rutile TiO2–SnO2 with (100) superlattice ordering, 1 and 1 cation planes in turn, stress-free, space group Cmm2 | r2SCAN+rVV10 (remark: not checked against measurements) | mean bond length of Sn 2.051 Å | shortest bond of Sn 2.040 Å | effective coordination number of Sn 6 | largest displacement of Sn from its ideal site 0.00 Å | mean bond length of Ti 1.957 Å | shortest bond of Ti 1.893 Å